Crystal, Space group, System, Functional, Result
V5Se4, No. 87, on the lattice of Cr5Se4, GGA-PBEsol, electronic density of states near the Fermi level (within about 0.2 eV) 0.714 states/eV per atom
LuCuSb2, No. 129, -, SevenNet-0 (machine-learned potential), enthalpy of formation -0.5 eV per atom